{"formula": "Li2SbNbO6", "sg": "No. 148", "case": "-2% uniaxial strain along [11-20]", "xc": "PW91", "remark": "doubtful: it includes the strain energy of another functional's geometry", "energy relative to the unstrained cell [meV/atom]": 5.935}
{"formula": "cubic TiSrO3", "case": "-1.2% biaxial strain in the (110) plane", "xc": "MACE-MPA-0+D3(BJ) (machine-learned potential)", "energy relative to the unstrained cell [meV/atom]": 4.079, "mean in-plane stress, positive in tension [GPa]": -4.611}
{"formula": "Cu2SnS3", "sg": "Cc", "case": "+2% biaxial strain in the (001) plane, other dimensions held", "xc": "LDA", "energy relative to the unstrained cell [meV/atom]": 8.948, "mean in-plane stress, positive in tension [GPa]": 3.607}
{"formula": "Ta2Si", "sg": "No. 140", "case": "+3% biaxial strain in the (100) plane, other dimensions held", "xc": "PET-OMat-S (machine-learned potential)", "energy relative to the unstrained cell [meV/atom]": 40.76, "mean in-plane stress, positive in tension [GPa]": 12.58}
{"formula": "gamma-Si3N4", "sg": "No. 227", "case": "+0.5% biaxial strain in the (001) plane", "xc": "GFN1-xTB (tight binding)", "energy relative to the unstrained cell [meV/atom]": 0.720, "mean in-plane stress, positive in tension [GPa]": 2.540}
{"formula": "SnSi5Ge6", "sg": "No. 6", "case": "+3.6% shear strain between [010] and [100]", "xc": "PBE", "energy relative to the unstrained cell [meV/atom]": 4.861, "shear stress [GPa]": 1.875}
{"formula": "NbTaAsP", "sg": "No. 8", "case": "+1.2% uniaxial strain along [010]", "xc": "PBE", "energy relative to the unstrained cell [meV/atom]": 1.277, "uniaxial stress, positive in tension [GPa]": 2.159}
{"formula": "ordered In0.75Ga0.25N", "sg": "No. 215", "case": "+3.6% biaxial strain in the (110) plane, other dimensions held", "xc": "PBEsol", "energy relative to the unstrained cell [meV/atom]": 36.12, "mean in-plane stress, positive in tension [GPa]": 10.56}
{"formula": "OsNbO4", "sg": "No. 65", "case": "+1% uniaxial strain along [100]", "xc": "MACE-MPA-0 (machine-learned potential)", "remark": "doubtful: it relaxed to a cell whose proportions differ from the given one's by over 8%", "energy relative to the unstrained cell [meV/atom]": 0.632, "uniaxial stress, positive in tension [GPa]": 1.760}
{"formula": "ordered Si0.5Ge0.5", "sg": "No. 51", "case": "+1.2% biaxial strain in the (100) plane", "xc": "Tersoff (force field)", "energy relative to the unstrained cell [meV/atom]": 3.471, "mean in-plane stress, positive in tension [GPa]": 2.139}
{"formula": "Ga2AlAs2Sb", "sg": "Imm2", "case": "-2.25% uniaxial strain along [100]", "xc": "LDA", "energy relative to the unstrained cell [meV/atom]": 4.252, "uniaxial stress, positive in tension [GPa]": -2.485}
{"formula": "TiN", "case": "-2.4% uniaxial strain along [111]", "xc": "SevenNet-0 (machine-learned potential)", "energy relative to the unstrained cell [meV/atom]": 4.436, "uniaxial stress, positive in tension [GPa]": -6.113}
{"formula": "TiZrMgO5", "sg": "No. 38", "case": "+1.5% shear strain between [100] and [010]", "xc": "SCAN", "energy relative to the unstrained cell [meV/atom]": 0.720, "shear stress [GPa]": 1.231}
{"formula": "Ru2Cu5Al5", "sg": "R3", "case": "+2% biaxial strain in the (0001) plane", "xc": "PET-OMat-S (machine-learned potential)", "energy relative to the unstrained cell [meV/atom]": 7.202, "mean in-plane stress, positive in tension [GPa]": 3.959}
{"formula": "PbCdSe2", "sg": "R-3m", "case": "+1.5% biaxial strain in the (0001) plane", "xc": "PBEsol", "energy relative to the unstrained cell [meV/atom]": 2.811, "mean in-plane stress, positive in tension [GPa]": 1.249}
{"formula": "TiGeO4", "sg": "No. 113", "case": "-0.75% biaxial strain in the (001) plane", "xc": "CHGNet 0.3.0+D3(BJ) (machine-learned potential)", "energy relative to the unstrained cell [meV/atom]": 1.066, "mean in-plane stress, positive in tension [GPa]": -2.307}
{"formula": "AuMg3", "sg": "No. 194", "case": "+1.6% biaxial strain in the (0001) plane, other dimensions held", "xc": "EAM (force field)", "energy relative to the unstrained cell [meV/atom]": 4.416, "mean in-plane stress, positive in tension [GPa]": 1.846}
{"formula": "B2NP", "sg": "No. 156", "case": "-1% uniaxial strain along [1-100]", "xc": "MACE-MPA-0 (machine-learned potential)", "energy relative to the unstrained cell [meV/atom]": 0.619, "uniaxial stress, positive in tension [GPa]": -2.225}
{"formula": "CdP2", "sg": "No. 98", "case": "+3% shear strain between [110] and [001]", "xc": "SevenNet-0 (machine-learned potential)", "energy relative to the unstrained cell [meV/atom]": 1.028, "shear stress [GPa]": 0.476}
{"formula": "OsMg2H6", "sg": "No. 225", "case": "+1% biaxial strain in the (111) plane", "xc": "PBEsol", "energy relative to the unstrained cell [meV/atom]": 0.762, "mean in-plane stress, positive in tension [GPa]": 1.739}
{"formula": "SnCuNi2", "sg": "No. 38", "case": "+2.25% shear strain between [010] and [001]", "xc": "PET-OMat-S (machine-learned potential)", "energy relative to the unstrained cell [meV/atom]": 1.002, "shear stress [GPa]": 1.069}
{"formula": "In4AlP5", "sg": "R3m", "case": "+2% uniaxial strain along [0001]", "xc": "PET-OMat-S+D3(BJ) (machine-learned potential)", "energy relative to the unstrained cell [meV/atom]": 3.462, "uniaxial stress, positive in tension [GPa]": 2.303}
{"formula": "P", "case": "sheet, +1.6% uniaxial strain along a shortest lattice vector", "xc": "PBEsol", "energy relative to the unstrained cell [meV/atom]": 2.298, "uniaxial stress, positive in tension [N/m]": 1.235}
{"formula": "Mo4ZrHfN6", "sg": "No. 149", "case": "+1% biaxial strain in the (0001) plane", "xc": "PET-OMAD-S (machine-learned potential)", "energy relative to the unstrained cell [meV/atom]": 3.363, "mean in-plane stress, positive in tension [GPa]": 5.066}